Computed values

| Crystal | Symmetry | System | Functional | Remark | Result |
|---|---|---|---|---|---|
| tetragonal CdAs2 | I4_122, No. 98 | - | HSEsol | - | theoretical smallest direct gap 1.430 eV |
| WMoPd4 | P4/mmm | - | SCAN | - | density of states within about 0.2 eV of the Fermi level 0.712 states/eV per atom |
| brunogeierite (GeFe2O4) | - | (111)-plane biaxial strain: -1% | PBEsol | - | net moment 1.1 μB per atom |
| trigonal Co3NiGa2 | P-3m1, No. 164 | - | PBEsol | - | energy of formation -0.2 eV per atom |
| orthorhombic ordered HgS0.2Te0.8 | Imm2, No. 44 | (010)-plane biaxial strain: +1% | Stillinger-Weber (force field) | - | volume 32 Å³ per atom |
| Ge3SiC4 | P-6m2 | +2% uniaxial strain along [11-20] | r2SCAN+rVV10 | - | theoretical band gap 1.7 eV |
| tetragonal Co4NiAl3 | P4mm, No. 99 | - | r²SCAN | doubtful: it includes the strain energy of another functional's geometry | energy of formation -0.3 eV per atom |
| monoclinic C5H4Cl2OS2 | C2/c, No. 15 | - | SevenNet-0+D3(BJ) (machine-learned potential) | - | lowest optical phonon at the zone centre (negative if imaginary) 43.18 cm⁻¹ |
| tetragonal ScAuCd | P4/mmm, No. 123 | - | r²SCAN | - | theoretical band gap 0.0 eV |
| tetragonal Sc4CoCu3 | P4/mmm, No. 123 | (001)-plane biaxial strain: -3.6% | WC | - | density of states within about 0.2 eV of the Fermi level 0.725 states/eV per atom; spin polarisation near the Fermi level 1.36 % |
| beta-KrF2 | - | - | r2SCAN+D3(BJ) | - | volume 20 Å³ per atom |
| orthorhombic CsErCdTe3 | Cmcm, No. 63 | uniaxially strained by +0.75% along [001] | PBEsol | - | net moment 0.5 μB per atom |